| Compound | Space group | Functional | Result |
|---|---|---|---|
| Rb3Mn2O8 | R-3m | r2SCAN+U | magnetic moment at the Mn site 0.49 μB |
| Rb2Li2PuO6 | R-3m | r²SCAN | magnetic moment at the Pu site 0.06 μB |